[r2SCAN+rVV10] vacuum-separated Hf0.5Zr0.5O2 (100) slab containing 6 cation planes and constructed from the antipolar orthorhombic structure (space group Pbca), Miller indices referred to a 10.0 × 5.2 × 5.1 Å cell, alternating Hf and Zr planes, 2×1 supercell, clean surfaces (remark: the same calculation in HSE06 missed its lab check; the k-mesh can miss a band edge): bulk-referenced ionization potential (average of the two surfaces) = 8.51 eV
[one-shot HSE06 on r2SCAN+rVV10 orbitals and geometries] a free-standing (011) film of 8 cation layers cut from polar orthorhombic (Pca21) ZrO2, polar axis c, with 2 × (F⁻ added on the positive face and O replaced by F on the negative face) per 38 Å² cell (remark: not checked against measurements; it may have no barrier to the lower form; only metastable; the k-mesh can miss a band edge): IE (positive polar face) = 6.99 eV, ionization potential (IP) of the negative polar face = 6.69 eV, electron affinity (EA) on the face with positive polarisation charge = 1.94 eV, electron affinity (EA) on the face with negative polarisation charge = 1.63 eV, calculated bandgap (counting any surface states) = 5.05 eV
[r2SCAN+rVV10] a free-standing (001) film of 6 cation layers cut from tetragonal (P42/nmc) HfO2, indexed on a 3.6 × 3.6 × 5.2 Å cell, with 2 NH3 taken up on each face per 25 Å² cell (remark: the same calculation in HSE06 missed its lab check; it may have no barrier to the lower form; sensitive to the arrangement of H; only metastable; the k-mesh can miss a band edge): bulk-referenced ionization potential (average of the two surfaces) = 4.63 eV
[HSE06 on r2SCAN+rVV10 geometries] unsupported AlN(110) film (NaCl structure, Fm-3m, 9 cation layers), uncovered surfaces (remark: not checked against measurements; the k-mesh can miss a band edge): ionisation energy (mean of both faces) = 5.19 eV, depth of the conduction band minimum below the vacuum level, averaged over both faces = 2.82 eV, calculated bandgap (counting any surface states) = 2.37 eV
[r2SCAN+rVV10] free-standing (0001) film of 6 cation layers cut from hexagonal (P-3m1) La2O3, bare slab, Miller indices for a 3.9 × 3.9 × 6.1 Å cell (remark: not checked against measurements; the k-mesh can miss a band edge): ionisation energy (mean of both faces) = 5.72 eV, depth of the conduction band minimum below the vacuum level, averaged over both faces = 1.33 eV, calculated bandgap (counting any surface states) = 4.39 eV
[r2SCAN+rVV10] isolated slab of 6 cation layers cleaved from bulk brookite TiO2 parallel to (001), indexed with a = 9.2 Å, b = 5.4 Å, c = 5.1 Å, coverage of 3 H2O per 50 Å² on each surface (remark: the same calculation in HSE06 missed its lab check; sensitive to the arrangement of H; the k-mesh can miss a band edge): bulk-referenced ionization potential (average of the two surfaces) = 6.91 eV
[one-shot HSE06 on r2SCAN+rVV10 orbitals and geometries] a free-standing (-201) film of 6 cation layers cut from β (C2/m) Ga2O3, indexed on a 12.2 × 3.0 × 5.8 Å cell, 2×1 cell, with 4 HF taken up on each face per 45 Å² cell (remark: not checked against measurements; sensitive to the arrangement of H; the k-mesh can miss a band edge): ionisation energy (mean of both faces) = 7.71 eV, depth of the conduction band minimum below the vacuum level, averaged over both faces = 3.25 eV, calculated bandgap (counting any surface states) = 4.45 eV
[one-shot HSE06 on r2SCAN+rVV10 orbitals and geometries] a free-standing (11-20) film of 6 cation layers cut from wurtzite (P63mc) ZnO, bare (remark: this method missed its lab check; the k-mesh can miss a band edge): bulk-referenced ionization potential (average of the two surfaces) = 7.37 eV
[one-shot HSE06 on r2SCAN+rVV10 orbitals and geometries] free-standing α-Al2O3(11-20) thin film (corundum, R-3c, 6 cation layers), indexed with a = 4.8 Å, b = 4.8 Å, c = 13.0 Å, coverage of 5 H2O per 36 Å² on each surface (remark: this method missed its lab check; some molecules are loosely bound and turn easily; sensitive to the arrangement of H; the k-mesh can miss a band edge): bulk-referenced ionization potential (average of the two surfaces) = 8.13 eV